Computed values

Task: estimate the r2SCAN+U+rVV10 result for CuNi$_2$Br$_6$ (P$\bar{1}$, #2).
Answer: mean electron mass 7.20 m_e

Q: What does DFT (r2SCAN) give for Na2TiTe3O12 (C2/m)?
A: The electron density of states mass is 0.54 m_e, the effective density of conduction states at 300 K is 1e+19 per cm³, the distance to the next conduction band is 1.62 eV, the hole mass is 2.6 m_e, the hole density of states mass is 7.6 m_e and the effective density of valence states at 300 K is 5.2e+20 per cm³.

Task: estimate the DFT (r2SCAN) result for TaNbP (Pnma, #62).
Answer: bulk modulus 215 GPa

Task: estimate the DFT (r2SCAN) result for Ca$_8$N$_4$Se (F$\bar{4}$3m, #216).
Answer: gap slope with pressure 6.7 meV/GPa, theoretical gap slope with log volume -0.35 eV, theoretical least direct gap slope with log volume -0.35 eV and hydrostatic bulk modulus 53.0 GPa